Simulation summary

According to SCAN, Sn on the Al site (SnAl) in trigonal Ga2AlN2As [P3m1] (1 in 4) has a density of states within about 0.4 eV of the Fermi level of 0.159 states/eV per atom.